Formula & Space group & System & Method & Remark & Result \\
\hline
orthorhombic O3 Ru1 Sr1(001) surface & C222₁ & terminated by SrO over O and Ru and, on the other side, terminated by O over Ru & r²SCAN & - & average surface formation energy 1.57 J/m²; mean tensile surface stress averaged over in-plane directions -0.2 N/m \\
Cu₂Zn₀.₅Mn₀.₅SiSe₄ & Pmn2₁ & disordered solid solution & r²SCAN & - & volume per atom 21.4 A^3/atom \\
orthorhombic Ca3 N3 V1 & Cmcm & Si(N) center, 8g position, fractional coordinates 0.19, 0.62, 0.25, growth environment where the defect forms most readily & r2SCAN with HSE06 band edges & - & formation energy ΔE_f with the Fermi level at the center of the bandgap 3.11 eV \\
perovskite BaSnO₃ & - & V(O) center, defect formation energy minimized over growth conditions & r2SCAN with HSE06 band edges & further charges may be stable & defect formation energy ΔH_D,q (q = +2, E_F = E_V) -3.66 eV; defect formation energy ΔH_D,q (q = +1, E_F = E_V) -1.34 eV; defect formation energy ΔH_D,q (q = 0, E_F = E_V) 1.13 eV \\
trigonal Bi1 O6 Sb1 Sn1 & P3̄1c & Sb(Sn) center, defect formation energy minimized over growth conditions & r2SCAN with HSE06 band edges & - & defect formation energy ΔH_D,q (q = +1, E_F = E_V) -2.21 eV; defect formation energy ΔH_D,q (q = -1, E_F = E_V) 3.79 eV \\
η-Ta₂N₃ & Pnma & - & r²SCAN & - & E_f -1.24 eV/atom \\
cubic Ga4 Mn1 & Im3̄m & single barium impurity atom & r²SCAN & it replaces Mn & dissolution energy at saturation 4.09 eV; volume change 34.2 Å³ per solute atom \\
monoclinic Cu2SiS3 & Cc & neutral Cu vacancy, site 4a at 0 0.25 0.5, Cu-rich & r²SCAN & - & E_form 0.37 eV \\
orthorhombic Ca1 Ga1(010) surface & Cmcm & terminated by Ca over Ga & r²SCAN & - & E_surf 0.53 J/m² \\
monoclinic Ga1 O5 Sr1 Ta1 & C2/c & V(O) center, at (0.2, 0.44, 0.91), Wyckoff 8f, defect E_form minimized over allowed chemical potentials & r2SCAN with HSE06 band edges & further charges may be stable & defect formation energy ΔH_D,q (q = +2, E_F = E_V) -5.09 eV; defect formation energy ΔH_D,q (q = +1, E_F = E_V) -1.45 eV; defect formation energy ΔH_D,q (q = 0, E_F = E_V) 1.51 eV \\
diamond (C) & - & B(C)–O(C) complex & r²SCAN & - & E_b (positive means attraction) for B(C)′ + O(C)•• → (B(C)–O(C))• 3.65 eV; E_b (positive means attraction) for B(C)′ + O(C)• → (B(C)–O(C))× 2.77 eV; E_b (positive means attraction) for B(C)′ + O(C)× → (B(C)–O(C))′ 1.44 eV; E_b (positive means attraction) for B(C)′ + O(C)′ → (B(C)–O(C))′′ 0.59 eV \\
trigonal In1 Se3 Si1(101̄3) surface & P3̄1m & terminated by Se over Se, a half-occupied layer of Si, Se, In, Se and Se & r2SCAN+rVV10 & - & directionally averaged tensile surface stress 0.2 N/m \\
triclinic Ba1 Ca2 O9 Si3 & P1̄ & Nd(Ca) center, most favourable growth environment for this defect, position 2i, (x, y, z) = (0.27, 0.22, 0.49) & r2SCAN with HSE06 band edges & - & defect formation energy ΔH_D,q (q = +1, E_F = E_V) -4.03 eV; defect formation energy ΔH_D,q (q = -1, E_F = E_V) 7.54 eV \\
monoclinic Al3 C3 Sc4 Y2(201̄) surface & C2/c & terminated by Sc over C and Sc & r²SCAN & - & WF 2.77 eV \\
AgNO3 & R3c & (11-20) surface, ending in O over O and O & r²SCAN & - & shift of the outer O atoms toward the vacuum, relative to the slab midplane -0.29 Å \\
orthorhombic Ca2 O4 Sn1 & Pbam & vacancy-mediated Ca self-diffusion, ion charge: 2, path: the easiest & r2SCAN on a learned potential's paths & - & diffusion energy barrier 0.64 eV \\